Calculated properties

[ωB97X-D3(BJ)] the reactant complex of the gas-phase reaction Si(OCH3)3(CH2CH2CH3) + Si(O)(OSiH3)3 → Si(OCH3)3(CH2CH2CH2) + Si(OH)(OSiH3)3, doublet; second reactant: a molecular model of a non-bridging oxygen, which is an Si-O radical; surface modeled: silica: C-H bond length (bond that breaks during the reaction) = 1.10 Å, Mayer bond order of the C–H bond broken in the reaction = 0.97, oxygen–hydrogen distance for the bond that the reaction forms = 5.12 Å, Mayer bond index of the O-H bond that the reaction creates = 0.00
[transition-state theory on r2SCAN+rVV10] bare ruthenium(0001), dichlorobis(cyclopentadienyl)hafnium adsorbed on a full inhibitor layer of (dimethylamino)trimethylsilane (bound by SiMe3(NMe2) → SiC5H14N* + ½ H2; 1.9 per nm²), in-plane cell area 1.57 nm², pressure of the gas 10 Pa (remark: not checked against measurements; with estimated vibrations): log10 of the fractional coverage of physisorbed or chemisorbed intact molecules in equilibrium with the gas at 250 °C, not counting reactions = -9.1